DFT results

[PBE] TiTa4O5 (C2/m): calculated VBM–CBM gap = 0.00 eV